Computed values

Calculations on a neutral Se vacancy in a sheet of Sn3S4Se2 (36-atom cell) with r2SCAN (remark: doubtful) yield a work function of 4.92 eV. Calculations on Nb4Ir4Ga2BiSb (I-4) with PBEsol (remark: doubtful) yield an effective mass of electrons of 0.24 m_0. Calculations on HfPo(10-10) (P6_3/mmc) (thickness t = 9.6 Å) with r²SCAN+SOC (remark: doubtful: it includes the strain energy of another functional's geometry) yield a surface energy σ of 0.35 J/m2. With r2SCAN, we obtain for Co5Cu(11-20) (P-6m2) (thickness t = 3.7 Å) an average DOS within approximately ±0.2 eV of the Fermi level of 0.808 states/eV per atom and a highest spin magnetic moment among all atomic sites of 2.150 Bohr magnetons. Calculations on Hf substituting for Zr in ZrTiAu6 (C2/m) (1 in 4) with r²SCAN+SOC yield an average DOS within approximately ±0.4 eV of the Fermi level of 0.582 states/eV per atom. Calculations on Si substituting for As (site 1 of 2) in Al5As3Sb2 (Cm) (1 in 15) with LAK yield a calculated largest energy gap near the Fermi level of 1.252 eV and a calculated electronic gap between occupied and empty levels of 0.000 eV. Calculations on PtCo3Si2 (Pmc21) with PBEsol yield a volume per atom of 11.4 Å3/atom. With HSE06, we obtain for a neutral O vacancy in MnPbTeO6 (P312) (27-atom cell) (remark: not the ground state) a calculated largest energy gap near the Fermi level of 1.454 eV, a calculated electronic gap between occupied and empty levels of 1.454 eV, a net magnetic moment of the simulation cell (spin only) of 9 Bohr magnetons and a highest spin magnetic moment among all atomic sites of 2.820 Bohr magnetons. With r2SCAN, we obtain for the neutral S self-interstitial in Pb6SSe4Te (P1) (36-atom cell, μi = μi(pure element)) an E_form of 0.81 eV. Calculations on HfTiNi2Si2 (R3m) with LDA yield an effective mass of electrons of 0.73 m_0. With r2SCAN, we obtain for FeCo5Al6(010) (Cmmm) (thickness t = 6.0 Å) a magnetic moment of 0.48 Bohr magnetons per atom. With MACE-MPA-0 (machine-learned potential), we obtain for Cu3ScIn2O6 (C2/m) a GH of 33.68 GPa, a VRH Young's modulus of 92.39 GPa, a highest Γ-point phonon frequency of the simulation cell of 614.8 cm⁻¹, a mixing energy relative to CuInO2 and CuScO2 in the R-3m structure of 21.27 meV/atom, a Hill-averaged Poisson ratio of 0.371 and an aggregate compressional wave velocity VP of 5.455 km s⁻¹. Calculations on a neutral Co vacancy in CdCoC2O6 (R-3) (40-atom cell, μi = μi(pure element)) with r2SCAN (remark: doubtful) yield an E_form of 3.80 eV. With HSE06, we obtain for the neutral Sn self-interstitial in CuIn2Sn2 (C2/c) (supercell of 30 atoms) an average DOS within approximately ±0.4 eV of the Fermi level of 0.365 states/eV per atom. Calculations on Fe substituting for Co in Li2CoSnS4 (Pc) (1 in 4) with r2SCAN yield a substitutional energy of -0.07 eV. With HSE06, we obtain for Cs2Li3Br5 (C2/m) a unit cell dimension a of 15.78 Å, a length of lattice vector b of 4.394 Å and a cell length c of 10.16 Å. Calculations on a P atom occupying a Bi lattice site in indium monobismuthide (P4/nmm) (6.25% P doping) with PBEsol yield an average DOS within approximately ±0.4 eV of the Fermi level of 0.354 states/eV per atom. With PBEsol, we obtain for LiBaBiCl6 (P312) a bulk elastic modulus of 24 GPa. Calculations on a neutral P interstitial in In7N2PAs4 (Imm2) (28-atom cell) with r2SCAN yield a largest displacement of a host atom of 0.973 Å. With HSE03, we obtain for CaPdSi (P2_1/c) an average DOS within approximately ±0.4 eV of the Fermi level of 0.323 states/eV per atom. Calculations on La4In3GaO12 (P-1) with r2SCAN yield an effective mass of electrons of 0.49 m_0. Calculations on SrCaAuN(001) (Cmcm) (thickness t = 9.8 Å) with rMS-RPBEl (remark: doubtful) yield a work function of 2.80 eV. With HSE06, we obtain for C-type yttrium sesquioxide a calculated largest energy gap near the Fermi level of 5.653 eV and a calculated electronic gap between occupied and empty levels of 5.653 eV. In the lab, it shows a band gap of 5.6 eV (approximate value). Calculations on a Pt atom occupying a Mo lattice site in molybdenum diphosphide (Cmc2_1) (on 1 of 12 sublattice sites) with OFR2 (remark: doubtful: it includes the strain energy of another functional's geometry) yield a substitutional energy of 2.10 eV. With HISS, we obtain for Ca3ZnAl3Ge2(10-10) (P-62m) (thickness t = 6.0 Å) a calculated E_gap of 0.00 eV. With HSE06, we obtain for a neutral W vacancy (site 2 of 2) in NbW2SnS8 (P3m1) (supercell of 36 atoms) an average DOS within approximately ±0.4 eV of the Fermi level of 0.203 states/eV per atom. Calculations on WSi2C3(010) (Imm2) (thickness t = 19.1 Å) with PBEsol yield a work function of 5.29 eV. Calculations on a neutral Ba vacancy (14-fold site) in Ba3Au (Cmcm) (24-atom supercell, Au-rich conditions) with MS-B86bl (remark: doubtful: it includes the strain energy of another functional's geometry) yield an E_form of 0.71 eV. With PBEsol+DMFT, we obtain for a Pd atom occupying a Mo lattice site in A15 Mo3Pt (4.17% Pd doping) a maximum long-time d-shell magnetic moment in the paramagnetic phase of 0.145 Bohr magnetons and a largest instantaneous d-shell moment m_inst of 1.794 Bohr magnetons. With r²SCAN-L, we obtain for Ag2SbTe2Se (Cmc21) an average DOS within approximately ±0.4 eV of the Fermi level of 0.624 states/eV per atom. Calculations on a neutral Zr antisite on the Pd site in LiZrPdIn (F-43m) (supercell of 32 atoms) with r²SCAN+D3(BJ) (remark: doubtful: the moment doesn't fit the electron count, so bands are partly filled on this k-mesh) yield a net magnetic moment of the simulation cell (spin only) of 3.539 Bohr magnetons and a highest spin magnetic moment among all atomic sites of 0.923 Bohr magnetons. Calculations on V3Al (Pm-3n) with PBEsol yield a volume per atom of 13.4 Å3/atom.